DFT results

| Compound | Space group | Case | Method | Remark | Result |
|---|---|---|---|---|---|
| ZnGeTe₂ | P4/mmm | - | PET-OMAD-S (machine-learned potential) | - | lowest optical phonon at the zone centre (negative if imaginary) -30.56 cm⁻¹ |
| YTa₇O₁₉ (yttrium heptatantalate) | P6̄c2 | +0.5% biaxial strain in the (0001) plane | r2SCAN | - | lowest optical phonon at the zone centre (negative if imaginary) 41.65 cm⁻¹; mean electronic relative permittivity 5.062; long-wavelength refractive index (mean over directions) 2.250; birefringence (extraordinary less ordinary index) 0.052 |
| Pb₂SnSSe₂ | Imm2 | - | PBEsol | - | lowest optical phonon at the zone centre (negative if imaginary) 26.49 cm⁻¹ |
| Ca3Ta2O3Te4 | P63 | - | PBEsol | - | lowest optical phonon at the zone centre (negative if imaginary) -82.65 cm⁻¹ |
| BaSrIrZn6 | P3m1 | - | r2SCAN | - | lowest optical phonon at the zone centre (negative if imaginary) 43.80 cm⁻¹ |
| MgCd2SSe2 | Cmc21 | - | PET-OMat-S (machine-learned potential) | - | lowest optical phonon at the zone centre (negative if imaginary) 39.70 cm⁻¹ |
| TlSnBi | I4mm | - | MACE-MPA-0 (machine-learned potential) | - | lowest optical phonon at the zone centre (negative if imaginary) 35.04 cm⁻¹ |
| TlHCl2 | P21/m | - | r2SCAN+rVV10 | doubtful: it relaxed to a cell whose proportions differ from the given one's by over 8% | lowest optical phonon at the zone centre (negative if imaginary) 22.70 cm⁻¹ |
| Ag₄SnTe₄ | I4̄2m | - | PET-OMat-S (machine-learned potential) | - | lowest optical phonon at the zone centre (negative if imaginary) 27.95 cm⁻¹ |
| Ge₂Sn₇C | Imm2 | - | PET-OMat-S (machine-learned potential) | - | lowest optical phonon at the zone centre (negative if imaginary) -163.2 cm⁻¹ |
| W2Ir3Pt3 | P-6m2 | - | SevenNet-l3i5 (machine-learned potential) | - | lowest optical phonon at the zone centre (negative if imaginary) 77.11 cm⁻¹ |
| Ti₃TaSn₂ | P3̄m1 | - | PBEsol | - | lowest optical phonon at the zone centre (negative if imaginary) 97.36 cm⁻¹ |